{"formula": "clean Cu(111)", "case": "O atom (bonded to 3 Cu of the surface) of reacted N2O (split into N2 (on Cu) and O (on Cu)), θ = 1.14 nm⁻²", "xc": "r2SCAN+rVV10", "remark": "other products may be lower", "closest O–Cu contact distance to the surface [Å]": 1.87, "O-Cu bond length to surface (max) [Å]": 1.88, "perpendicular height above the outermost heavy atom of the adsorbate-free substrate [Å]": 1.1}